According to HSE06 hybrid DFT, orthorhombic Rb₂PbAs₂ [Ibam] has a net magnetization of 0.0 Bohr magnetons per atom.

At the r²SCAN+rVV10 level, Ti₂CF₂ MXene shows a net magnetization of 0.0 Bohr magnetons per atom.

According to r2SCAN meta-GGA, tetragonal Na₃Mg₂HgAs₃ [P4/nmm] has a net magnetization of 0.0 Bohr magnetons per atom.

According to r²SCAN+U, monoclinic Rb₂Ti₂O₅ [C2/m] has a net magnetization of 0.0 Bohr magnetons per atom.

At the r2SCAN meta-GGA level, Y2Pd2Pb [P4/mbm] shows a net magnetization of 0.0 Bohr magnetons per atom.

At the r2SCAN meta-GGA level, orthorhombic Cs₂SiP₂ [Ibam] shows a net magnetization of 0.0 Bohr magnetons per atom.

At the r²SCAN+rVV10 level, hexagonal RbNaSe [P6₃/mmc] shows a net magnetization of 0.0 Bohr magnetons per atom.

According to r2SCAN meta-GGA, orthorhombic Cu₂ZnTiS₄ [P222] has a net magnetization of 0.0 Bohr magnetons per atom.

At the r²SCAN+rVV10 level, hexagonal KC₂N₃ [P6̄2m] shows a net magnetization of 0.0 Bohr magnetons per atom.

At the DFT (PBE) level, hexagonal Hf₃Ru₃SiP₂ [P6̄2m] shows a net magnetization of 0.0 Bohr magnetons per atom.

At the r2SCAN meta-GGA level, monoclinic MgP₂N₄ [Pc] shows a net magnetization of 0.0 Bohr magnetons per atom.

At the r2SCAN meta-GGA level, ScMg2Si2 [P4/mmm] shows a net magnetization of 0.0 Bohr magnetons per atom.

According to r²SCAN+U, monoclinic U₂O₅(OH) [C2/m] has a net magnetization of 0.0 Bohr magnetons per atom.

According to r2SCAN meta-GGA, orthorhombic TiVO₄ [Pnc2] has a net magnetization of 0.2 Bohr magnetons per atom.

At the r2SCAN meta-GGA level, tetragonal Ni₂BeH [I4mm] shows a net magnetization of 0.0 Bohr magnetons per atom.

According to r²SCAN+rVV10, tetragonal Li₇ONS [I4mm] has a net magnetization of 0.0 Bohr magnetons per atom.

According to r²SCAN+rVV10, rhombohedral RbLuSe₂ [R3̄m] has a net magnetization of 0.0 Bohr magnetons per atom.

At the r²SCAN+U level, monoclinic Cu₂MnP₂O₇ [C2/c] shows a net magnetization of 0.0 Bohr magnetons per atom.

At the r2SCAN meta-GGA level, orthorhombic CaFeP₂ [Cccm] shows a net magnetization of 0.0 Bohr magnetons per atom.

At the DFT (PBE) level, rhombohedral CsICl₂ [R3̄m] shows a net magnetization of 0.0 Bohr magnetons per atom.

According to r2SCAN meta-GGA, NaNdS2 [R-3m] (remark: 4f moments left out) has a net magnetization of 0.0 Bohr magnetons per atom.

At the DFT (PBE) level, Lu3AlO [Pm-3m] shows a net magnetization of 0.0 Bohr magnetons per atom.

At the r²SCAN+rVV10 level, tetragonal CsCrAs [P4/nmm] shows a net magnetization of 0.0 Bohr magnetons per atom.

According to r2SCAN meta-GGA, orthorhombic RaIn₂Po₄ [Fddd] has a net magnetization of 0.0 Bohr magnetons per atom.